| Compound | Case | Method | Remark | Energy relative to the polar orthorhombic Pca2_1 film [meV per formula unit] |
|---|---|---|---|---|
| tetragonal (P42/nmc) Hf0.5Zr0.5O2:Ga with Ga at a cation-site fraction of 6.25% and compensating V_O at an O-site fraction of 1.56% | epitaxially strained to the (111) plane of the polar phase at +1% biaxial strain, in its own lowest-energy orientation, single Hf15Zr15Ga2O63 SQS | GGA-PBEsol | the same calculation in r2SCAN+rVV10 missed its lab check; the tetragonal cell is distorted, and is tetragonal only on average | 12.1 |
| antipolar Pbca phase of Hf0.5Zr0.5O2 with 6.25% Ti substitution on the cation sublattice | epitaxially strained to the (001) plane of the polar phase at +1% biaxial strain, in its own lowest-energy orientation, single Hf15Zr15Ti2O64 SQS | r2SCAN+rVV10 | not checked against measurements | -13.8 |
| antipolar Pbca phase of ZrO2 with 6.25% Ge substitution on the cation sublattice | epitaxially strained to the (001) plane of the polar phase at -1% biaxial strain, in its own lowest-energy orientation, single Zr30Ge2O64 SQS | r2SCAN+rVV10 | not checked against measurements | 6.7 |
| Ca-doped monoclinic ZrO2 (P21/c) with Ca on 3.12% of cation sites and charge-compensating vacancies on 1.56% of O sites | epitaxially strained to the (001) plane of the polar phase at -3% biaxial strain, in its own lowest-energy orientation, single Zr31CaO63 SQS | r²SCAN | not checked against measurements | -32.6 |
| Pca2₁ HfO2 with 3.12% Ca on cation sites, compensated by vacancies on 1.56% of O sites | epitaxially strained to the (001) plane of the polar phase at -1% biaxial strain, in its own lowest-energy orientation, single Hf31CaO63 SQS | r²SCAN | not checked against measurements | 0.0 |
| ZrO2 in the antipolar orthorhombic phase, space group Pbca (No. 61) | coherent with the (111) plane of the polar phase at +1% biaxial strain, in its own most stable orientation | GGA-PBEsol | not checked against measurements | -6.4 |
| tetragonal (P42/nmc) Hf0.5Zr0.5O2:Gd with Gd at a cation-site fraction of 6.25% and compensating V_O at an O-site fraction of 1.56% | epitaxially strained to the (111) plane of the polar phase at 0% biaxial strain, in its own lowest-energy orientation, single Hf15Zr15Gd2O63 SQS | DFT-LDA | the same calculation in r2SCAN+rVV10 missed its lab check; the tetragonal cell is distorted, and is tetragonal only on average | 3.9 |
| monoclinic HfO2 (P21/c) | coherent with the (001) plane of the polar phase at +3% biaxial strain, in its own most stable orientation | DFT-LDA | not checked against measurements | -121.0 |
| tetragonal (P42/nmc) Hf0.5Zr0.5O2:Sc with Sc at a cation-site fraction of 6.25% and compensating V_O at an O-site fraction of 1.56% | epitaxially strained to the (111) plane of the polar phase at -1% biaxial strain, in its own lowest-energy orientation, single Hf15Zr15Sc2O63 SQS | r²SCAN | the same calculation in r2SCAN+rVV10 missed its lab check | 32.2 |
| Pca2₁ ZrO2 with 6.25% Y on cation sites, compensated by vacancies on 1.56% of O sites | epitaxially strained to the (001) plane of the polar phase at -2% biaxial strain, in its own lowest-energy orientation, single Zr30Y2O63 SQS | GGA-PBEsol | not checked against measurements | -23.6 |
| tetragonal (P42/nmc) ZrO2:Mg with Mg at a cation-site fraction of 3.12% and compensating V_O at an O-site fraction of 1.56% | epitaxially strained to the (111) plane of the polar phase at +2% biaxial strain, in its own lowest-energy orientation, single Zr31MgO63 SQS | r2SCAN+rVV10 | this method missed its lab check; the tetragonal cell is distorted, and is tetragonal only on average | 4.8 |
| t-HfO2 (space group P42/nmc) with uncompensated vacancies on 1.56% of the O sublattice | pseudomorphic to the polar phase's (111) plane biaxially strained by 0%, adopting its own minimum-energy orientation, Hf32O63 cell | DFT-LDA | the same calculation in r2SCAN+rVV10 missed its lab check | 67.0 |
| Ti-doped tetragonal ZrO2 (P42/nmc) with 6.25% of the cation sites substituted | epitaxially strained to the (111) plane of the polar phase at +1% biaxial strain, in its own lowest-energy orientation, single Zr30Ti2O64 SQS | r2SCAN+rVV10 | this method missed its lab check | 15.2 |
| monoclinic (P21/c) Hf0.5Zr0.5O2 with Ge on 6.25% of the cation sites | clamped to the polar phase's (001) plane at +2% biaxial strain, in its own lowest orientation, one quasi-random Hf15Zr15Ge2O64 cell | HSE06 on r2SCAN+rVV10 geometries | not checked against measurements | -81.8 |
| o-Hf0.5Zr0.5O2 (Pca2₁, polar) | epitaxially strained to the (001) plane of the polar phase at -3% biaxial strain, in its own lowest-energy orientation, single Hf16Zr16O64 SQS | GGA-PBEsol | not checked against measurements | -63.0 |
| La-doped monoclinic Hf0.5Zr0.5O2 (P21/c) with La on 6.25% of cation sites and charge-compensating vacancies on 1.56% of O sites | epitaxially strained to the (111) plane of the polar phase at +2% biaxial strain, in its own lowest-energy orientation, single Hf15Zr15La2O63 SQS | DFT-LDA | not checked against measurements | -4.2 |
| polar orthorhombic (Pca21) HfO2 with Ba on 3.12% of the cation sites and compensating vacancies on 1.56% of the O sites | clamped to the polar phase's (001) plane at 0% biaxial strain, in its own lowest orientation, one quasi-random Hf31BaO63 cell | DFT-LDA | not checked against measurements | 0.0 |
| tetragonal (P42/nmc) Hf0.5Zr0.5O2 with Si on 6.25% of the cation sites | clamped to the polar phase's (111) plane at -2% biaxial strain, in its own lowest orientation, one quasi-random Hf15Zr15Si2O64 cell | HSE06 on r2SCAN+rVV10 geometries | the same calculation in r2SCAN+rVV10 missed its lab check; the tetragonal cell is distorted, and is tetragonal only on average | -67.3 |
| Ti-doped tetragonal HfO2 (P42/nmc) with 6.25% of the cation sites substituted | epitaxially strained to the (111) plane of the polar phase at -1% biaxial strain, in its own lowest-energy orientation, single Hf30Ti2O64 SQS | HSE06 on r2SCAN+rVV10 geometries | the same calculation in r2SCAN+rVV10 missed its lab check; the tetragonal cell is distorted, and is tetragonal only on average | 32.5 |
| monoclinic (P21/c) Hf0.5Zr0.5O2 with Ca on 3.12% of the cation sites and compensating vacancies on 1.56% of the O sites | clamped to the polar phase's (001) plane at 0% biaxial strain, in its own lowest orientation, one quasi-random Zr16Hf15CaO63 cell | r2SCAN+rVV10 | not checked against measurements | -26.5 |
| polar orthorhombic (Pca21) ZrO2 with Ba on 3.12% of the cation sites and compensating vacancies on 1.56% of the O sites | clamped to the polar phase's (001) plane at 0% biaxial strain, in its own lowest orientation, one quasi-random Zr31BaO63 cell | r2SCAN+rVV10 | not checked against measurements | 0.0 |
| Ce-doped m-HfO2 (P21/c), 6.25 cat% Ce | epitaxially strained to the (001) plane of the polar phase at +2% biaxial strain, in its own lowest-energy orientation, single Hf30Ce2O64 SQS | HSE06 on r2SCAN+rVV10 geometries | not checked against measurements | -83.2 |
| Ce-doped m-Hf0.5Zr0.5O2 (P21/c), 6.25 cat% Ce | epitaxially strained to the (001) plane of the polar phase at -2% biaxial strain, in its own lowest-energy orientation, single Hf15Zr15Ce2O64 SQS | GGA-PBEsol | not checked against measurements | -30.3 |
| tetragonal (P42/nmc) ZrO2:Gd with Gd at a cation-site fraction of 6.25% and compensating V_O at an O-site fraction of 1.56% | epitaxially strained to the (001) plane of the polar phase at -1% biaxial strain, in its own lowest-energy orientation, single Zr30Gd2O63 SQS | DFT-LDA | the same calculation in r2SCAN+rVV10 missed its lab check | -22.2 |
| tetragonal (P42/nmc) HfO2:Mg with Mg at a cation-site fraction of 3.12% and compensating V_O at an O-site fraction of 1.56% | epitaxially strained to the (001) plane of the polar phase at -1% biaxial strain, in its own lowest-energy orientation, single Hf31MgO63 SQS | HSE06 on r2SCAN+rVV10 geometries | the same calculation in r2SCAN+rVV10 missed its lab check; the tetragonal cell is distorted, and is tetragonal only on average | 50.6 |
| Al-doped antipolar orthorhombic Pbca Hf0.5Zr0.5O2 with 6.25% Al on the cation sites and 1.56% charge-compensating O vacancies on the O sites | epitaxially strained to the (001) plane of the polar phase at 0% biaxial strain, in its own lowest-energy orientation, single Hf15Zr15Al2O63 SQS | HSE06 on r2SCAN+rVV10 geometries | not checked against measurements | 10.4 |
| t-Hf0.5Zr0.5O2 (space group P42/nmc) with uncompensated vacancies on 1.56% of the O sublattice | epitaxially strained to the (001) plane of the polar phase at -2% biaxial strain, in its own lowest-energy orientation, single Hf16Zr16O63 SQS | GGA-PBEsol | the same calculation in r2SCAN+rVV10 missed its lab check | 39.5 |
| Y-doped monoclinic Hf0.5Zr0.5O2 (P21/c) with Y on 6.25% of cation sites and charge-compensating vacancies on 1.56% of O sites | epitaxially strained to the (001) plane of the polar phase at -1% biaxial strain, in its own lowest-energy orientation, single Hf15Zr15Y2O63 SQS | HSE06 on r2SCAN+rVV10 geometries | not checked against measurements | -39.8 |
| polar orthorhombic (Pca21) ZrO2 with Ce on 6.25% of the cation sites | clamped to the polar phase's (001) plane at -3% biaxial strain, in its own lowest orientation, one quasi-random Zr30Ce2O64 cell | r2SCAN+rVV10 | not checked against measurements | -62.3 |
| tetragonal (P42/nmc) HfO2:Al with Al at a cation-site fraction of 6.25% and compensating V_O at an O-site fraction of 1.56% | epitaxially strained to the (111) plane of the polar phase at +1% biaxial strain, in its own lowest-energy orientation, single Hf30Al2O63 SQS | DFT-LDA | the same calculation in r2SCAN+rVV10 missed its lab check; the tetragonal cell is distorted, and is tetragonal only on average | 25.1 |